Q: What does r2SCAN give for Tb2SiO4Se (space group Pbcm, No. 57)?
A: The rms vibrational amplitude of terbium along a single axis at T = 0 K is 0.032 Å, the rms vibrational amplitude of silicon along a single axis at T = 0 K is 0.039 Å, the rms vibrational amplitude of oxygen along a single axis at T = 0 K is 0.053 Å and the rms vibrational amplitude of selenium along a single axis at T = 0 K is 0.042 Å.

Q: What does r2SCAN+rVV10 give for Tl2TiCl6 (space group Fm-3m, No. 225)?
A: The rms vibrational amplitude of thallium along a single axis at T = 0 K is 0.053 Å, the rms vibrational amplitude of titanium along a single axis at T = 0 K is 0.050 Å and the rms vibrational amplitude of chlorine along a single axis at T = 0 K is 0.066 Å.